Crystal	System	Theory	Remark	Vacuum level (VL) offset of the +P face with respect to the −P face [eV]
a free-standing (0001) film of 2 cation layers cut from wurtzite (P63mc) AlN	2×2 cell, with 3 × (OH⁻ added on the positive face and H⁺ added on the negative face) per 33 Å² cell	HSE06 on r2SCAN+rVV10 geometries	not checked against measurements; it may have no barrier to the lower form; sensitive to the arrangement of H; only metastable	2.22